DFT results

When N at the bcc Mo Σ9 (221)[1-10] symmetric tilt GB (most favorable segregation site, 1 solute per 0.89 nm²) is calculated with DFT-r2SCAN, the distance from the N solute to the nearest Mo atom is 2.02 Å, the Bader charge of the N solute is -1.44 e and the atomic volume of the N solute (Voronoi) is 11.2 Å3.